Calculated properties

Q: What does HSE06-D3(BJ) on r2SCAN+rVV10 geometries give for an α-In2Se3 bilayer whose upper layer (4-fold side up) shifts laterally from BaCcB to CbAaC over an AbBcA lower layer (4-fold side down) (compressed along the stacking direction at 2 GPa, stacking written bottom first, anions in caps) (remark: not checked against measurements; a layer's own planes slip at some shifts, so it may keep its form only by symmetry)?
A: The change in the electrostatic potential step (top vacuum minus bottom vacuum) is -56.5 mV and the reversible 2D polarisation P_⊥ (half the absolute change in perpendicular dipole moment per unit area) is 0.250 pC/m.